DFT results

- Bi₄HgSnTe₈, sheet: DFT-r2SCAN (remark: doubtful) E_vac − E_CBM 5.02 eV